Simulation summary

Task: estimate the DFT-r2SCAN result for the Pt–vacancy pair moving on the N sublattice in titanium tantalum nitride (TiTaN2) (space group I41/amd, No. 141) (an ordered alloy).
Answer: Bader atomic charge of platinum in the transition-state configuration -1.43 e, μ(Pt) at the transition state 0 μ_B, relaxation volume ΔV_rel at the transition state 19.1 Å^3, closest Pt-Ti contact in the saddle-point configuration 2.36 angstrom, closest Pt-Ta contact in the saddle-point configuration 2.45 angstrom and closest Pt-N contact in the saddle-point configuration 2.93 angstrom

Q: What does r2SCAN+rVV10 give for the band of the symmetric N-C stretch of CH3 bonded to N (mixed with the rock of CH3 bonded to N; one mode per cell) at the reacting site after the step Si-H* + Mo(NtBu)2(NMe2)2 → Si-Mo(NtBu)2(NMe2)* + HNMe2 on H-saturated Si(100)-2×1 (two H per dimer, one on each Si) (1.2 nm² cell) (remark: the product may have lower forms)?
A: The harmonic vibrational frequency is 981 1/cm and the harmonic wavenumber after deuteration (H → D) is 841 1/cm.

Task: estimate the HSE06 (relaxed in HSE06) result for substitutional Cl on the O site in amorphous In-Ga-O (In:Ga = 1:2) (at an O site originally bonded to Ga at 1.88 Å, Ga at 1.94 Å, Ga at 2.03 Å, Ga at 2.07 Å) (remark: a learned potential made the glass; not checked against measurements; one site in one model; includes a lasting rearrangement of the glass).
Answer: energy of reaction of ½Cl2 with the oxygen vacancy of charge 0 to give a filled site of charge +1 (Fermi level at the bottom of the conduction band, negative if energetically favourable) -0.58 eV and energy of reaction of ½Cl2 with the oxygen vacancy of charge +2 to give a filled site of charge +1 (Fermi level at the bottom of the conduction band, negative if energetically favourable) -0.94 eV

Q: What does r2SCAN+rVV10 give for ZrO2:In (Pca2₁, 6.25% cation-site substitution, 1.56% of O sites vacant for charge balance) (clamped to the polar phase's (001) plane at 0% biaxial strain, in its own lowest orientation, one quasi-random Zr30In2O63 cell)?
A: The In effective coordination number is 6.2, the mean interatomic distance from In to its bonded neighbors is 2.185 angstrom, the Zr effective coordination number is 6.7, the mean interatomic distance from Zr to its bonded neighbors is 2.144 angstrom, the O effective coordination number is 3.4 and the mean interatomic distance from O to its bonded neighbors is 2.145 angstrom.

Q: What does r2SCAN+rVV10 give for the surface obtained from bare rutile GeO2(110) by removing 2.8 O per nm² and incorporating 2 Br for every O lost (1.07 nm² cell) (remark: sensitive to the slab's thickness)?
A: The shift of the vacuum level from the unmodified surface, relative to the potential deep in the slab is -0.21 eV.

Q: What does LC-ωPBE-D3(BJ)/SMD//B3LYP-D4 give for H2PO4⁻ attack on an Al(OH)2(H2O)-OAl(OH)2(H2O) cluster representing Al2O3 with Al–O bond rupture in aqueous medium (3 further explicit waters, etchant at 1 mol/L, a path on which the metal first binds the new group) (remark: this method missed its lab check; the change with temperature is unreliable; the metal has fewer neighbors than in many solids, so may react far more easily than its film; the metal may hold too few waters; ωB97M-V's barriers on metals are below measured ones; forms with a further bridge, which can be much lower, were left out)?
A: The log₁₀(k_TST/s⁻¹) per bond (80 °C, [etchant] = 1 M) is 8.1 and the log₁₀(k_TST/s⁻¹) per bond (160 °C, [etchant] = 1 M) is 9.1.

Q: What does PBEsol + Landauer transport give for the (30-34)[1-210] symmetrical tilt boundary in hexagonal close-packed zirconium (remark: the same calculation in r2SCAN missed its lab check)?
A: The area-specific resistance is 2.84 fΩ m², the mean electron reflectance is 61.3 % and the area-normalized Landauer conductance is 0.2156 ×10¹⁵ S/m².

Q: What does ωB97M-V/SMD//B3LYP-D4 give for aqueous H2O2 with HF oxidizing the Ge-Ge bond of the germanium model cluster GeH2(OH)-GeH3 (3 further explicit waters, etchant at 1 mol/L, its parts already together, multistep oxidation) (remark: this method missed its lab check)?
A: The complexation free energy at 25 °C (reactant complex minus separated reactants) is 16.7 kJ/mol, the Gibbs free energy of the intermediate (adduct) relative to the separated reactants at 25 °C is 22.2 kJ/mol and the relative Gibbs energy of the post-reaction complex (25 °C, separated reactants as zero) is -362.8 kJ/mol.

Q: What does HSE06-D3//r2SCAN+rVV10 give for ZrCp(NMe2)3 adsorbed on Ge(100)-(2×1), with one OH and one H on each dimer, and every OH on the same side of the row (coverage 0.78 per nm², intact) (remark: not checked against measurements; at best metastable, as a reacted form is lower in r2SCAN+rVV10)?
A: The adsorption energy, negative when adsorption is favourable is -1.09 eV.

Q: What does BEEF-vdW + harmonic transition-state theory on rescaled rev-vdW-DF2 geometries and vibrations give for N out-diffusion at the Ru(10-11) surface (the most weakly bound atom of an adsorbed layer of 10.6 N atoms/nm² (7 per cell), with the others left on the surface, from its most stable site up to 2.15 Å deep to that on the surface) (remark: not checked against measurements; the highest saddle may be that of a move along the surface)?
A: The log₁₀ rate constant (s⁻¹) at 200 °C is 0.6, the log₁₀ rate constant (s⁻¹) at 300 °C is 2.8 and the log₁₀ rate constant (s⁻¹) at 400 °C is 4.4.

Task: estimate the RPBE//rev-vdW-DF2 result for I loss from adsorbed SiH2I2 to give SiH2I* and I* on the Ni/Si termination of NiSi(111) after preadsorption of 8.6 CO/nm² (1.16 nm² cell) (remark: not checked against measurements; the surface itself rearranges; it may split as it lands; the layer rearranges into a higher form than its reference, and a lower one may exist).
Answer: ΔrE for separately adsorbed species 0.24 eV

Q: What does rev-vdW-DF2 give for Ni(cyclo[CCHCHCHCH])(CH2CHCH2)* → Ni(CH2CHCH2)* + cyclo[CCHCHCHCH]* on Al-terminated Ni2Al3(10-11)?
A: The stretched Ni-C bond length in the TS geometry (bond breaking) is 3.25 angstrom, the rigid-slab imaginary frequency at the first-order saddle point, given as a positive number is 65 1/cm, the net Bader charge on the adsorbate in the activated complex is -3.66 e and the zero-point vibrational energy correction to the forward reaction barrier is -0.06 eV.

Task: estimate the r2SCAN ΔSCF result for an In atom (neighbours O at 2.12, 2.13, 2.14, 2.22, 2.26 and 2.27 Å; nearest metal Zn at 2.98 Å; 3.53 Å from the defect) at an O vacancy (charge +2; the missing O was bonded to 2 Ga; nearest metals Ga at 1.6 Å, Ga at 2.7 Å, Zn at 2.8 Å, Ga at 3.1 Å and In at 3.5 Å) in a-InGaZnO (In:Ga:Zn = 1:3:2) (remark: not checked against measurements; a learned potential made the glass; includes a lasting rearrangement of the glass; without the cell's charged background, about 0.2 eV higher per unit of positive charge).
Answer: In 3d core-level shift (CLS) from the mean In binding energy in the pristine film -0.46 eV

Task: estimate the r2SCAN+rVV10 with spin–orbit coupling result for an adatom of Al on the S face on free-standing monolayer WSSe (Janus 2H) (remark: a shallow level, mostly set by the cell's size; depends on the cell's size; such values missed their lab check).
Answer: (1+/0) level relative to the valence band maximum 1.15 eV, (1+/0) level's depth below the conduction band minimum 0.43 eV and Fermi-level position of the +1/0 charge-state transition, with the vacuum level as zero -4.27 eV

Q: What does r2SCAN+rVV10//rev-vdW-DF2 give for the reaction HCl* → Cl* + H* on Ni-terminated δ-Ni2Si(100) (axes b < a < c) precovered with 5.7 Cl per nm² (1.05 nm² cell) (remark: not checked against measurements; an adsorbed state may be short-lived)?
A: The ΔrE for separately adsorbed species is -0.60 eV.

Task: estimate the RPBE on rescaled PBEsol geometries result for cleavage through a sheet of Au on Co sites in the (0001) plane of Co (space group P63/mmc) (4.78 Au per nm² or 1 per 4 primitive cells of the plane, neutral cell, cut between atomic planes 1.98 Å apart) (remark: the same calculation in PBEsol missed its lab check).
Answer: change in relaxed ideal work of fracture per Au atom (energy at the new surface minus that in the bulk, negative if embrittling) -1.25 eV and relative shift of the relaxed separation work from the pure-crystal value -24.1 %

Task: estimate the rev-vdW-DF2//r2SCAN+rVV10 result for the ligand transfer F* + BI3 → I* + BFI2, which hands I to a top Al atom (originally bonded to 3 O and 3 F) on fluorinated (0001)-oriented alpha-phase Al2O3, fluorine areal density 15.3×10¹⁴ cm⁻² (1.37 nm² cell) (remark: r2SCAN+rVV10 missed its lab check on barriers; a surface atom is also pulled from its site).
Answer: activation energy from the adsorbed state 2.78 eV, TS energy relative to separated reactants 2.44 eV, reverse activation energy from the adsorbed products 0.94 eV and overall activation barrier including product desorption (maximum energy increase from any state to a subsequent one) 2.78 eV

Task: estimate the LAK on r2SCAN geometries result for an O atom (bonded to 2 Ga and 1 Zn; 2.82 Å from the defect) at an O vacancy holding one H (charge +1; as H on metal; the missing O was bonded to 1 Ga and 3 Zn; nearest metals Zn at 2.0 Å, Zn at 2.0 Å, Ga at 2.1 Å, Zn at 2.1 Å and Ga at 3.2 Å) in Ga-Zn-O in the amorphous phase (Ga:Zn at. ratio 1:1) (remark: such values missed their lab check; a learned potential made the glass).
Answer: C_Q (e²qQ/h) of ¹⁷O 5.10 MHz

Task: estimate the LC-ωPBE-D3(BJ)/SMD//B3LYP-D4 result for the aqueous cleavage of the Si-N bond of SiCl(OH)2-NHSiH3 (a cluster model of nitride with leftover Cl) by HO2⁻ (keeping its O-O bond) (3 further explicit waters, etchant at 1 mol/L, associative path) (remark: this method missed its lab check).
Answer: complexation free energy at 25 °C (reactant complex minus separated reactants) -25.0 kJ/mol, Gibbs energy of activation Δ‡G for TS1 measured from the isolated reactants (formation of the Si-O bond, 25 °C) 22.8 kJ/mol, Gibbs energy change from the separated reactants to the first intermediate (adduct) at 25 °C -25.6 kJ/mol, free energy of the hydrogen-transfer transition state TS2 with respect to the isolated reactants at 25 °C 28.9 kJ/mol, Gibbs energy ΔG of the 2nd intermediate (addition complex) relative to the infinitely separated reactants at 25 °C 2.9 kJ/mol and Gibbs free energy of TS3 (H transfer) relative to the separated reactants at 25 °C 22.9 kJ/mol

Q: What does ωB97X-D3(BJ) give for the complex between the products Ga(CH3CH)(C2H5)2 and OH of the gas-phase Ga(C2H5)3 + O abstraction reaction (triplet)?
A: The r(C–H) of the scissile bond is 3.95 angstrom, the MBO of the C–H bond that breaks in the reaction is 0.00, the O–H distance (bond formed in the reaction) is 0.96 angstrom and the O-H Mayer bond order (bond formed by the reaction) is 0.95.

Q: What does B3LYP-D4/C-PCM give for the wet-etch step in which HCl in water breaks the Al-N bond of the AlN cluster model Al(OH)F(H2O)-NHAl(OH)2(H2O) (3 further explicit waters, etchant at 1 mol/L, its parts already together, a path on which the metal first binds the new group) (remark: this method missed its lab check; the metal has fewer neighbors than in many solids, so may react far more easily than its film; the metal may hold too few waters; ωB97M-V's barriers on metals are below measured ones; forms with a further bridge, which can be much lower, were left out)?
A: The Gibbs free energy increase at 25 °C between the two points that define the ωB97M-V barrier is 81.5 kJ/mol.

Task: estimate the DFT-HSE06 result for Zr-site Zn (Zn_{Zr}) in monoclinic zirconium dioxide (charge -1, spin 1/2, about C1 symmetry, nucleus: Zr with 7 O at 2.02 to 2.33 Å, 4.67 Å from the atom with the most spin) (remark: this charge is never the stable one; the isotropic part lacks core polarization).
Answer: axial hyperfine parameter b of ⁹¹Zr (defined by A∥ = a + 2b) -1.17 MHz

Q: What does ωB97M-V/SMD//B3LYP-D4 give for cleavage of Ge-O in Ge(OH)F2-OSiH3 by aqueous H2O2, keeping the H2O2 O-O bond, cluster model of the SiGe oxide (3 further explicit waters, etchant at 1 mol/L, associative path) (remark: this method missed its lab check)?
A: The electronic complexation energy (reactant complex minus separated reactants) is -38.0 kJ/mol, the ΔEel (separated reactants → INT1 adduct) is -53.2 kJ/mol, the Eel(TS2, H transfer) − Eel(separated reactants) is -50.6 kJ/mol, the electronic energy of the adduct intermediate IM2 with respect to the separated reactants is -58.8 kJ/mol, the TS3 electronic energy referenced to the free reactants (Ge-O bond-forming step) is -33.8 kJ/mol and the Eel(INT3, adduct) − Eel(separated reactants) is -50.4 kJ/mol.

Q: What does DFT-r2SCAN give for Be on Si's site at the C core of the basal 90° Shockley partial in SiC (space group P63mc) (4H polytype, Burgers vector 1/3⟨1-100⟩, line along ⟨11-20⟩, glide plane (0001), core structure: glide set, with the double-period reconstruction, one defect per 12.3 Å of line)?
A: The nearest-neighbour distance of Be in the bulk, charge state -2 is 1.90 angstrom and the Löwdin partial charge of Be in the bulk for the -2 charge state is 1.51 e.